DFT results

r2SCAN+rVV10 run on α-cristobalite SiO2(101) with a surface Cl concentration of 4.9 × 10¹⁴ atoms/cm², etch step (*O)SiCl3 + HF(g) → *OH + SiCl3F(g) (HF breaking the last Si-O back bond; once the site has reacted with 2 HCl), 1.63 nm² surface cell finished: highest occupied level of the slab (before the step, relative to vacuum) = -8.27 eV, lowest unoccupied level of the slab (before the step, relative to vacuum) = -1.70 eV, change in the cell's outward dipole (at the transition state, from the surface before the step) = -0.59 e Å
r2SCAN+rVV10 run on amorphous Al2O3 with a surface F coverage of 7.2 nm⁻², etch step HBr(g) → Br (on 1 Al) + H (on 1 O), with the surface's O-Al and O-Al parted (HBr splitting its H-Br bond, starting over Al and O), 1.11 nm² surface cell (remark: one patch of a glass that a learned potential made; the surface is metastable, as it has a lower form) finished: highest occupied level of the slab (before the step, relative to vacuum) = -8.39 eV, lowest unoccupied level of the slab (before the step, relative to vacuum) = -3.91 eV, change in the cell's outward dipole (at the transition state, from the surface before the step) = 0.00 e Å
r2SCAN+rVV10 run on Si0.5Ge0.5(100)-2×1 with one H saturating the dangling bond of each dimer atom, etch step H(g) → H (on the site's neighbour Si), with none of the surface's bonds parted (the first reaction of H• near the Ge-Si back bond of (*Ge)(*Si)GeH2; once the site has reacted with 1 H2), near the site: one Si that starts bonded to Si at 2.35, Si at 2.37, Si at 2.38 and Ge at 2.39 Å, 1.22 nm² cell (remark: its k-points omit Γ, so the gap may be too wide; one random arrangement of the alloy) finished: highest occupied level of the slab (before the step, relative to vacuum) = -5.07 eV, lowest unoccupied level of the slab (before the step, relative to vacuum) = -3.31 eV